First-principles data

formula & system & method & remark & mean effective coordination number of Zr & mean bond length of Zr [Å] & mean Bader charge of Zr [e] & mean change in the bond vectors far from the dopants [Å] \\
\hline
substrate-free cubic CeO₂ film (Fm-3m fluorite phase, (111) orientation, 6 cation layers) & 1×2 cell, bare, doped with 1 Zr for Ce per 102 Å² cell, dopants in the second cation layer & r²SCAN+rVV10 & not checked against measurements & 7.9 & 2.250 & 2.71 & 0.00 \\